* CsLiWO4 (cesium lithium tungstate) (P31c, trigonal): HSE calculated smallest valence-to-conduction band separation at the same k-point 6.40 eV
* Li3GaN2 (lithium gallium nitride) (Ia-3, cubic): HSE calculated smallest valence-to-conduction band separation at the same k-point 3.76 eV; vs observed: band gap 4.15 eV (cubic)
* Ba2RhTaO6 (P-3m1): HSE calculated smallest valence-to-conduction band separation at the same k-point 4.16 eV
* K4NaAlO4 (I222): HSE calculated smallest valence-to-conduction band separation at the same k-point 4.31 eV
* Cs2PdBr4F2 (I4/mmm, tetragonal): HSE calculated smallest valence-to-conduction band separation at the same k-point 2.01 eV
* CaTm2HfS6 (R3, rhombohedral): HSE (remark: 4f levels left out) calculated smallest valence-to-conduction band separation at the same k-point 3.05 eV
* HfTeSe (Pnma): r²SCAN calculated smallest valence-to-conduction band separation at the same k-point 0.40 eV, calculated band gap including spin-orbit coupling 0.10 eV
* PbInBr3 (Cmcm, orthorhombic): HSE calculated smallest valence-to-conduction band separation at the same k-point 2.60 eV
* CaPb(OH)4 (P2/m, monoclinic): HSE calculated smallest valence-to-conduction band separation at the same k-point 4.14 eV
* Zn2SiO4 (Fddd): r²SCAN calculated smallest valence-to-conduction band separation at the same k-point 3.90 eV; vs observed: Zn2SiO4 (willemite, R-3): band gap 5.4 eV
* β-hafnium nitride iodide: HSE calculated smallest valence-to-conduction band separation at the same k-point 2.98 eV
* Li2TiN2 (P-3m1): r²SCAN calculated smallest valence-to-conduction band separation at the same k-point 1.77 eV
* r-boron monosulfide (R-3m, rhombohedral): HSE calculated smallest valence-to-conduction band separation at the same k-point 4.37 eV
* Ag3PaTe4 (P-43m, cubic): HSE calculated smallest valence-to-conduction band separation at the same k-point 1.28 eV
* CoAl3O6 (R3, rhombohedral): HSE calculated smallest valence-to-conduction band separation at the same k-point 4.82 eV
* LuHSe (P4/nmm, tetragonal): HSE calculated smallest valence-to-conduction band separation at the same k-point 0.90 eV